Computed values

The (110) surface of Sr12O11 (P4/mmm) was studied in r²SCAN+rVV10, where its surface energy σ equals 0.64 J/m^2.